First-principles data

DFT (PBEsol) gives Zr2Sn [P6_3/mmc] a shear modulus of 59 GPa and a Young's modulus of 151 GPa.
r2SCAN meta-GGA predicts that GeV2O4 [Fd-3m] has a shear modulus of 78 GPa and a Young's modulus of 207 GPa.
HSE06 hybrid DFT predicts that ThZnAsN [P4/nmm] has a computed least direct gap of 0.99 eV and a computed band gap with spin-orbit coupling of 0.82 eV.
r²SCAN+rVV10 predicts that the (150) surface of In3Al7Sb10 [C222] has a surface energy of 0.7 J/m2.